Computed values

Compound & Method & Remark & Result \\
\hline
isolated Ga adatom on Au(111) & PBEsol & the same calculation in r2SCAN+rVV10 missed its lab check on barriers & adatom migration barrier for hopping in the most favorable direction 0.098 eV; Ea (exchange mechanism, adatom with surface atom) 0.522 eV \\
Na monomer on bare RuAl(110) & RPBE & the same calculation in r2SCAN+rVV10 missed its lab check on barriers & adatom migration barrier for hopping in the most favorable direction 0.075 eV; activation energy for adatom hopping in the second easiest direction 0.125 eV \\
isolated Na adatom on Cu(110) & PBEsol & the same calculation in r2SCAN+rVV10 missed its lab check on barriers & adatom migration barrier for hopping in the most favorable direction 0.055 eV; activation energy for adatom hopping in the second easiest direction 0.405 eV; Ea (exchange mechanism, adatom with surface atom) 0.786 eV \\
individual Cu adatom on Pt(111) in the presence of 0.25 ML of coadsorbed S & RPBE & not checked against measurements; the added element's arrangement is assumed & adatom migration barrier for hopping in the most favorable direction 0.240 eV \\
a single Au adatom on monolayer WSe2 under 1.5% of biaxial tension & r2SCAN+rVV10 & this method missed its lab check on barriers & adatom migration barrier for hopping in the most favorable direction 0.016 eV \\
isolated Cr adatom on clean β-Mo₂N(001) & RPBE & the same calculation in r2SCAN+rVV10 missed its lab check on barriers & adatom migration barrier for hopping in the most favorable direction 0.474 eV \\
lone Sb adatom on Cl/Si(111) with every first-layer Si atom bearing one Cl & HSE06//r2SCAN+rVV10 & the same calculation in r2SCAN+rVV10 missed its lab check on barriers; a barrier under about 0.01 eV isn't resolved; the adatom is metastable, as it's lower once it enters or rearranges the surface & adatom migration barrier for hopping in the most favorable direction 0.004 eV \\
a single W adatom on Mo(110) with Pd in a quarter of its top layer & r2SCAN+rVV10 & not checked against measurements; the added element's arrangement is assumed & adatom migration barrier for hopping in the most favorable direction 1.289 eV; Ea (exchange mechanism, adatom with surface atom) 0.950 eV \\
isolated Pb adatom on Ru(10-10) & PBEsol & the same calculation in r2SCAN+rVV10 missed its lab check on barriers & adatom migration barrier for hopping in the most favorable direction 0.185 eV; activation energy for adatom hopping in the second easiest direction 1.023 eV \\
single W adatom on the Al(111) surface alloy with 25 at.% Pd in the outermost layer & r2SCAN+rVV10 & not checked against measurements; the adatom is metastable, as it's lower once it enters or rearranges the surface; it may sink or react before it hops; the adatom is partly embedded, or the surface buckles under it; functionals disagree on its spin; the added element's arrangement is assumed & adatom migration barrier for hopping in the most favorable direction 1.208 eV; Ea (exchange mechanism, adatom with surface atom) 0.008 eV \\
one Ag atom adsorbed on the Co(0001) slab with an applied equibiaxial tensile strain of 3% & RPBE & not checked against measurements & adatom migration barrier for hopping in the most favorable direction 0.041 eV \\
single Al atom adsorbed on Ta(110) at a biaxial strain of −3% & RPBE & not checked against measurements & adatom migration barrier for hopping in the most favorable direction 0.277 eV \\
Mg monomer on bare TiC(100) & r2SCAN+rVV10 & this method missed its lab check on barriers & adatom migration barrier for hopping in the most favorable direction 0.261 eV \\
single Co atom adsorbed on Ti(0001) at a biaxial strain of −1.5% & r2SCAN+rVV10 & not checked against measurements; functionals disagree on its spin & adatom migration barrier for hopping in the most favorable direction 0.081 eV \\
one Ni atom adsorbed on the Ir(111) slab with an applied equibiaxial tensile strain of 1.5% & r2SCAN+rVV10 & not checked against measurements; functionals disagree on its spin & adatom migration barrier for hopping in the most favorable direction 0.297 eV \\
a single Ga adatom on Zn(0001) & PBEsol & the same calculation in r2SCAN+rVV10 missed its lab check on barriers & adatom migration barrier for hopping in the most favorable direction 0.016 eV \\
isolated Ir adatom on Pd(111) & RPBE & the same calculation in r2SCAN+rVV10 missed its lab check on barriers; the slab's magnetism may be an artefact & adatom migration barrier for hopping in the most favorable direction 0.108 eV \\
a single Ag adatom on Rh(111) & r2SCAN+rVV10 & this method missed its lab check on barriers; the slab's magnetism may be an artefact & adatom migration barrier for hopping in the most favorable direction 0.086 eV \\
single Ti adatom on 3%-biaxially-tensile-strained monolayer WS₂ & HSE06//r2SCAN+rVV10 & the same calculation in r2SCAN+rVV10 missed its lab check on barriers; the program warned about an electronic state; may depend on the cell and k-mesh & adatom migration barrier for hopping in the most favorable direction 0.404 eV \\
individual ruthenium adatom on the surface of monolayer 1T-PtSe₂ & r2SCAN+rVV10 & this method missed its lab check on barriers; may depend on the cell and k-mesh & adatom migration barrier for hopping in the most favorable direction 0.808 eV \\
individual nitrogen atom on otherwise adsorbate-free NiSi(010) (Pnma indexing, smallest lattice constant b) & rev-vdW-DF2 & the same calculation in r2SCAN+rVV10 missed its lab check on barriers; probably depends on the cell's size; the thin slab distorts; the surface is metastable, as it has a lower form & adatom migration barrier for hopping in the most favorable direction 1.577 eV; activation energy for adatom hopping in the second easiest direction 2.131 eV \\